formula  space group  method  remark  energy of mixing from HfFeIr2Co2Ga2 and HfFeIr2Ni2Ga2 in the P-4m2 structure [meV/atom]
HfFeIr2CoNiGa2  I212121  BEEF-vdW  doubtful: it includes the strain energy of another functional's geometry  -1.760